DFT results

[LAK] rock-salt CaTe(110) surface (space group Fm-3m), 8.9 Å thick (remark: doubtful: it includes the strain energy of another functional's geometry): surface formation energy = 0.6 J m-2
[SevenNet-0 (machine-learned potential)] orthorhombic HfNF(100) surface (space group Pmn21), 8.3 Å thick: surface formation energy = 1.6 J m-2
[r2SCAN+rVV10] tetragonal NbP(110) surface (space group I41md), 4.7 Å thick (remark: doubtful: it includes the strain energy of another functional's geometry): surface formation energy = 2.3 J m-2
[MACE-MPA-0 (machine-learned potential)] rhombohedral ordered Mg0.5Zn0.5O(11-20) surface (space group R-3m), 4.5 Å thick: surface formation energy = 1.8 J m-2
[SevenNet-0 (machine-learned potential)] monoclinic CoNiSi2(001) surface (space group P21), 8.9 Å thick: surface formation energy = 0.9 J m-2
[DFT (PBE)] wurtzite AlP(11-20) surface (space group P63mc), 3.9 Å thick: surface formation energy = 0.7 J m-2
[DFT (PBE)] wurtzite InN(11-20) surface (space group P63mc), 7.1 Å thick (remark: doubtful: it includes the strain energy of another functional's geometry): surface formation energy = 1.3 J m-2
[PBE+D3(BJ)] orthorhombic Bi2Se3(100) surface, 5.8 Å thick (remark: doubtful: it includes the strain energy of another functional's geometry): surface formation energy = 0.3 J m-2